Computed values

r2SCAN meta-GGA predicts that a (100)-oriented surface of orthorhombic Y2Co3Al9 (Cmcm, no. 63) (top layer CoAl2, then Y) has an out-of-plane displacement of outer aluminum atoms (positive away from the slab centre) of 0.01 Å and an out-of-plane displacement of outer cobalt atoms (positive away from the slab centre) of -0.15 Å.
r2SCAN meta-GGA predicts that the (101) surface of CaNiGe (P4/nmm) (ending in Ge over Ni) has an out-of-plane displacement of outer germanium atoms (positive away from the slab centre) of -0.10 Å.